TiMoGe2 in #99 | PBEsol | formation energy -0.4 eV per atom
A15 V3Ge in #223 | LAK (remark: doubtful: it includes the strain energy of another functional's geometry) | formation energy -0.3 eV per atom; vs experimental value: formation enthalpy -141.2 kJ/mol, or -0.3659 eV/atom (cubic, 298 K)
Ru2CuNi in #156 | MACE-MPA-0 (machine-learned potential) | formation energy 0.1 eV per atom
Si2GeSn in #42 | r²SCAN | formation energy 0.2 eV per atom
Al3PAsSb in #44 | PBEsol | formation energy -0.3 eV per atom
RuCoSi2 in #123 | r²SCAN (remark: doubtful: it includes the strain energy of another functional's geometry) | formation energy -0.4 eV per atom
LiIrAl2 in Fm-3m | LAK (remark: doubtful: it includes the strain energy of another functional's geometry) | formation energy -0.8 eV per atom
palladium diarsenide (PdAs2) in #205 | rSCAN (remark: doubtful: it includes the strain energy of another functional's geometry) | formation energy -0.3 eV per atom
InAl3P4 in #115 | LDA | formation energy -0.5 eV per atom
AuAg2Pd in #187 | PBEsol | formation energy 0.0 eV per atom
GaAl2PAs2 in #156 | SCAN (remark: doubtful: it includes the strain energy of another functional's geometry) | formation energy -0.6 eV per atom
Nb2SiAs in #194 | PBEsol | formation energy -0.5 eV per atom
AgPN2 in #122 | r²SCAN (remark: doubtful: it includes the strain energy of another functional's geometry) | formation energy -0.1 eV per atom
LaRu2 in P6/mmm | MACE-MPA-0 (machine-learned potential) | formation energy 0.0 eV per atom
BeZnS2 in #115 | MACE-MPA-0 (machine-learned potential) | formation energy -0.9 eV per atom
Mg3ZnTe4 in #215 | PBEsol | formation energy -0.7 eV per atom
CaMg2As2 in #164 | PBEsol | formation energy -0.9 eV per atom
TaVW2 in #123 | vdW-DF-cx | formation energy -0.1 eV per atom
MgAlSi in #129 | r²SCAN | formation energy 0.0 eV per atom
AuPd2CuSn2 in #164 | PBE (remark: doubtful: it includes the strain energy of another functional's geometry) | formation energy -0.2 eV per atom
ilmenite-type magnesium metastannate in #148 | PBEsol | formation energy -2.2 eV per atom
Cs3RbPd2C4 in #8 | PET-OMAD-S (machine-learned potential) | formation energy 0.1 eV per atom
Hf3MoAl2N2 in P3m1 | r²SCAN | formation energy -0.9 eV per atom
WRuN in P4/nmm | PBEsol | formation energy -0.1 eV per atom
Mg2SnSSe2 in #107 | r²SCAN | formation energy -1.1 eV per atom
titanium trialuminide (TiAl3) in #123 | PBE | formation energy -0.2 eV per atom; vs experimental value: TiAl3 (I4/mmm): formation enthalpy -146.44 kJ/mol (298 K)
HfZr3N4 in #187 | r²SCAN | formation energy -1.9 eV per atom
HfZrAlN3 in #107 | PET-OMAD-S (machine-learned potential) | formation energy -1.6 eV per atom
cadmium zirconate (CdZrO3) in #148 | LAK (remark: doubtful: it includes the strain energy of another functional's geometry) | formation energy -2.8 eV per atom
Nb2TiC3 in #71 | PBEsol | formation energy -0.8 eV per atom
Al2NP in #156 | LDA | formation energy -0.8 eV per atom
Ag2CuSn in #119 | PET-MAD-S 1.6 (machine-learned potential) (remark: doubtful: it relaxed to a cell whose proportions differ from the given one's by over 8%) | formation energy 0.1 eV per atom